Formula & Space group & System & Method & Remark & Double donor level (2+/+) above E$_v$ [eV] & Pressure coefficient of ε(+2/+1) − E$_V$ [meV/GPa] & Pressure coefficient of the energy separation from the (+2/+1) level up to the CBM [meV/GPa] \\
\hline
InGaZnO$_4$ & P2/m & nitrogen-vacancy pair ($\mathrm{N_{O}}$–$\mathrm{V_{In}}$), ordered cation arrangement, most stable geometry at each charge q & DD-r²SCAN & depends on the cell's size; not checked against measurements & 2.60 & -48 & 71 \\